Computed values

According to PET-MAD-S 1.6 (machine-learned potential), K5NaSe3 (No. 189) has an average volume per atom of 35.5 A^3/atom.